Calculated properties

* Ta3NbW2C3 [P3m1]: MACE-MPA-0 (machine-learned potential) bulk modulus 290 GPa
* tetragonal Pt2Pd3Cu [P4/mmm, #123], +0.8% [100] uniaxial strain: EAM (force field) energy relative to the unstrained cell 0.466 meV/atom, uniaxial stress, positive in tension 1.282 GPa
* tetragonal Sc4RhAg3 [P4/mmm, #123]: HSE06 lowest optical phonon at the zone centre (negative if imaginary) 60.91 cm⁻¹
* tetragonal Sc2AgGa2 [P4/mbm, #127]: SCAN computed band gap 0.00 eV
* tetragonal MgPbP2 [I-42d, #122], +0.8% [001] uniaxial strain: HSE06 computed band gap 1.16 eV
* orthorhombic TaMnIrNi [Pmmm, #47], in the VMnIrNi lattice: WC density of states within about 0.2 eV of the Fermi level 0.685 states/eV per atom, mean Fermi velocity 3.743 10⁵ m/s, spin polarisation near the Fermi level 3.89 %, largest spin moment on one atom 1.283 μB, magnetocrystalline anisotropy (positive for an easy axis) -0.166 meV/atom, magnetocrystalline anisotropy per volume (positive for an easy axis) -2.184 MJ/m³
* trigonal MgSnZnSe3 [P3m1, #156], in the CdSnZnSe3 lattice: HSE06 (remark: doubtful) computed smallest direct gap 1.057 eV
* FeIr3Ga2 [P4/mmm], +2% biaxial strain in the (110) plane: PBEsol volume 13.8 Å³/atom